rutile TaO2 [P42/mnm], (101) surface
functional: r2SCAN meta-GGA
work function: 3.4 eV